First-principles data

gaseous BBr2, name: boron dibromide by binary-encounter-Bethe (BEB) theory on Hartree-Fock orbitals with an ωB97M-V threshold (remark: not checked against measurements) → total electron-impact ionization cross section at 10 eV 0.207 Å², total electron-impact ionization cross section at 12 eV 0.517 Å², total electron-impact ionization cross section at 15 eV 1.88 Å², total electron-impact ionization cross section at 20 eV 4.37 Å², total electron-impact ionization cross section at 30 eV 7.35 Å², total electron-impact ionization cross section at 50 eV 9.40 Å²
gaseous MnI2, name: manganese diiodide by binary-encounter-Bethe (BEB) theory on Hartree-Fock orbitals with an ωB97M-V threshold (remark: not checked against measurements; its ionization threshold is unsure; Hartree-Fock's electronic state may differ from DFT's) → total electron-impact ionization cross section at 10 eV 0.110 Å², total electron-impact ionization cross section at 12 eV 1.59 Å², total electron-impact ionization cross section at 15 eV 4.47 Å², total electron-impact ionization cross section at 20 eV 7.94 Å², total electron-impact ionization cross section at 30 eV 11.7 Å², total electron-impact ionization cross section at 50 eV 13.7 Å²
gaseous GeClI3, name: chlorotriiodogermane by binary-encounter-Bethe (BEB) theory on Hartree-Fock orbitals with an ωB97M-V threshold (remark: not checked against measurements) → total electron-impact ionization cross section at 10 eV 0.0601 Å², total electron-impact ionization cross section at 12 eV 1.44 Å², total electron-impact ionization cross section at 15 eV 5.09 Å², total electron-impact ionization cross section at 20 eV 10.6 Å², total electron-impact ionization cross section at 30 eV 16.8 Å², total electron-impact ionization cross section at 50 eV 20.5 Å²
gaseous AlBr3(NCMe), name: (acetonitrile)tribromoaluminium by binary-encounter-Bethe (BEB) theory on Hartree-Fock orbitals with an ωB97M-V threshold (remark: not checked against measurements) → total electron-impact ionization cross section at 10 eV 0.0533 Å², total electron-impact ionization cross section at 12 eV 1.21 Å², total electron-impact ionization cross section at 15 eV 4.45 Å², total electron-impact ionization cross section at 20 eV 9.37 Å², total electron-impact ionization cross section at 30 eV 15.6 Å², total electron-impact ionization cross section at 50 eV 20.0 Å²
gaseous SiF2I, name: difluoroiodosilyl radical by binary-encounter-Bethe (BEB) theory on Hartree-Fock orbitals with an ωB97M-V threshold (remark: not checked against measurements) → total electron-impact ionization cross section at 10 eV 0.0884 Å², total electron-impact ionization cross section at 12 eV 0.601 Å², total electron-impact ionization cross section at 15 eV 1.83 Å², total electron-impact ionization cross section at 20 eV 3.64 Å², total electron-impact ionization cross section at 30 eV 6.38 Å², total electron-impact ionization cross section at 50 eV 8.51 Å²
gaseous GaCl(NMe3), name: chloro(trimethylamine)gallium by binary-encounter-Bethe (BEB) theory on Hartree-Fock orbitals with an ωB97M-V threshold (remark: not checked against measurements) → total electron-impact ionization cross section at 10 eV 0.405 Å², total electron-impact ionization cross section at 12 eV 1.11 Å², total electron-impact ionization cross section at 15 eV 2.78 Å², total electron-impact ionization cross section at 20 eV 6.40 Å², total electron-impact ionization cross section at 30 eV 11.6 Å², total electron-impact ionization cross section at 50 eV 15.9 Å²
gaseous AlF2, name: aluminium difluoride by binary-encounter-Bethe (BEB) theory on Hartree-Fock orbitals with an ωB97M-V threshold (remark: not checked against measurements) → total electron-impact ionization cross section at 10 eV 0.0574 Å², total electron-impact ionization cross section at 12 eV 0.272 Å², total electron-impact ionization cross section at 15 eV 0.547 Å², total electron-impact ionization cross section at 20 eV 1.13 Å², total electron-impact ionization cross section at 30 eV 2.49 Å², total electron-impact ionization cross section at 50 eV 3.75 Å²
gaseous RhH(PF3)4, name: hydridotetrakis(trifluorophosphine)rhodium by binary-encounter-Bethe (BEB) theory on Hartree-Fock orbitals with an ωB97M-V threshold (remark: not checked against measurements; Hartree-Fock's electronic state may differ from DFT's) → total electron-impact ionization cross section at 10 eV 0.107 Å², total electron-impact ionization cross section at 12 eV 0.553 Å², total electron-impact ionization cross section at 15 eV 1.42 Å², total electron-impact ionization cross section at 20 eV 3.54 Å², total electron-impact ionization cross section at 30 eV 10.5 Å², total electron-impact ionization cross section at 50 eV 18.7 Å²
gaseous GeH3(OSiMe3), name: (trimethylsiloxy)germane by binary-encounter-Bethe (BEB) theory on Hartree-Fock orbitals with an ωB97M-V threshold (remark: not checked against measurements) → total electron-impact ionization cross section at 10 eV 0.0104 Å², total electron-impact ionization cross section at 12 eV 0.323 Å², total electron-impact ionization cross section at 15 eV 1.60 Å², total electron-impact ionization cross section at 20 eV 5.63 Å², total electron-impact ionization cross section at 30 eV 11.5 Å², total electron-impact ionization cross section at 50 eV 16.2 Å²
gaseous AsCl2(NEtMe), name: dichloro(ethylmethylamino)arsine by binary-encounter-Bethe (BEB) theory on Hartree-Fock orbitals with an ωB97M-V threshold (remark: not checked against measurements) → total electron-impact ionization cross section at 10 eV 0.136 Å², total electron-impact ionization cross section at 12 eV 0.614 Å², total electron-impact ionization cross section at 15 eV 2.42 Å², total electron-impact ionization cross section at 20 eV 6.78 Å², total electron-impact ionization cross section at 30 eV 13.1 Å², total electron-impact ionization cross section at 50 eV 18.4 Å²
gaseous MnS, name: manganese monosulfide by binary-encounter-Bethe (BEB) theory on Hartree-Fock orbitals with an ωB97M-V threshold (remark: not checked against measurements; its ionization threshold is unsure; Hartree-Fock's electronic state may differ from DFT's) → total electron-impact ionization cross section at 10 eV 0.741 Å², total electron-impact ionization cross section at 12 eV 1.92 Å², total electron-impact ionization cross section at 15 eV 3.51 Å², total electron-impact ionization cross section at 20 eV 5.34 Å², total electron-impact ionization cross section at 30 eV 7.32 Å², total electron-impact ionization cross section at 50 eV 8.35 Å²
gaseous BCl3(py), name: trichloro(pyridine)boron by binary-encounter-Bethe (BEB) theory on Hartree-Fock orbitals with an ωB97M-V threshold (remark: not checked against measurements) → total electron-impact ionization cross section at 10 eV 6.83e-05 Å², total electron-impact ionization cross section at 12 eV 0.577 Å², total electron-impact ionization cross section at 15 eV 3.09 Å², total electron-impact ionization cross section at 20 eV 7.84 Å², total electron-impact ionization cross section at 30 eV 14.9 Å², total electron-impact ionization cross section at 50 eV 21.0 Å²
gaseous SOBr, name: bromooxosulfur by binary-encounter-Bethe (BEB) theory on Hartree-Fock orbitals with an ωB97M-V threshold (remark: not checked against measurements) → total electron-impact ionization cross section at 10 eV 0.0321 Å², total electron-impact ionization cross section at 12 eV 0.205 Å², total electron-impact ionization cross section at 15 eV 1.16 Å², total electron-impact ionization cross section at 20 eV 2.87 Å², total electron-impact ionization cross section at 30 eV 5.35 Å², total electron-impact ionization cross section at 50 eV 7.42 Å²
gaseous BCl(PH3), name: chloro(phosphine)boron by binary-encounter-Bethe (BEB) theory on Hartree-Fock orbitals with an ωB97M-V threshold (remark: not checked against measurements; a ground state's spin is unsure) → total electron-impact ionization cross section at 10 eV 0.184 Å², total electron-impact ionization cross section at 12 eV 0.721 Å², total electron-impact ionization cross section at 15 eV 1.88 Å², total electron-impact ionization cross section at 20 eV 4.43 Å², total electron-impact ionization cross section at 30 eV 7.66 Å², total electron-impact ionization cross section at 50 eV 9.88 Å²